AlGaAs2 in Cm, (010) surface, 6.0 Å film | rSCAN (remark: doubtful: it includes the strain energy of another functional's geometry) | γ_surf 0.74 J m⁻²
orthorhombic TaScO4 in Cmc2_1 | MACE-MPA-0 (machine-learned potential) | mean atomic volume 13.0 Å³ per atom